Simulation summary

1. cubic CdO (space group No. 225): PBE+U average DOS within approximately ±0.4 eV of the Fermi level 0.047 states/eV per atom
2. tetragonal ordered Al0.5Ga0.5N (space group No. 115), (1 0 0) surface plane, 4.7 Å film: r2SCAN+D3(BJ) conduction band minimum below the vacuum level 3.73 eV
3. TiMoFe2 (space group P4/mmm), (110) surface, 4.2 Å film: DFT (PBE) E_surf 2.24 J/m2
4. monoclinic TiSi3O8 (space group No. 10), neutral Si vacancy (site 1 of 2), 48-atom cell: r2SCAN meta-GGA (remark: doubtful: the moment doesn't fit the electron count, so bands are partly filled on this k-mesh) total spin moment per cell 3.871 Bohr magnetons, max. atomic spin moment ms 0.390 Bohr magnetons
5. monoclinic Al7P2As2Sb3 (space group No. 8), Se incorporated on the As sublattice (site 1 of 2), 1 in 6: HSE06 hybrid DFT (remark: doubtful) total spin moment per cell 1 Bohr magnetons
6. CsCl, (001)-oriented film, about 14 Å thick, with Rb for the outermost Cs: HSE06 hybrid DFT theoretical minimum direct band gap 5.902 eV
7. monoclinic Ga2In2AsSb3 (space group No. 8): vdW-DF-cx formation enthalpy -0.12 eV per atom
8. In3Ga2As5 (space group Cm): DFT (PBE) (remark: doubtful) Voigt–Reuss–Hill shear modulus 29.58 GPa, E_VRH 74.69 GPa, νH 0.263, theoretical Vickers hardness (Hv, empirical model) 4.466 GPa, isotropic aggregate VP 4.184 km s⁻¹, transverse sound velocity vt of the polycrystalline aggregate 2.374 km s⁻¹
9. CaSO4 (space group F-43m), (110) surface, 9.0 Å film: r2SCAN meta-GGA conduction band minimum below the vacuum level 2.11 eV
10. orthorhombic CoB (space group No. 62), (0 0 1) surface plane, 7.8 Å film: RPBE workfunction 4.68 eV
11. BiSbTe3, Si incorporated on the Bi sublattice in a sheet, 12.5% Si: DFT (PBE) (remark: doubtful) total spin moment per cell 0.500 Bohr magnetons, max. atomic spin moment ms 0.063 Bohr magnetons
12. rhombohedral CrGaO3 (space group No. 155), neutral Ga on the Cr site, 40-atom cell, from the pure elements: DFT (PBEsol) E_f 0.07 eV
13. CoIr3 (space group Pm-3m): r2SCAN meta-GGA (remark: doubtful: it includes the strain energy of another functional's geometry) enthalpy of mixing ΔH_mix with respect to pure Fm-3m iridium and Fm-3m cobalt 114.9 meV/atom
14. zinc-blende ZnO, neutral interstitial Li atom, 32-atom cell, Zn-rich: DFT (PBE) E_f -0.51 eV
15. rhombohedral InGa2AlO6 (space group No. 146), neutral In vacancy, 40-atom cell: r2SCAN meta-GGA avg. 1NN radial relaxation around the defect (+ outward, − inward) 0.100 Å, maximum host-atom displacement 0.345 Å
16. orthorhombic Sc2Co2SnSi (space group No. 42): DFT (PBEsol) theoretical bandgap energy 0.00 eV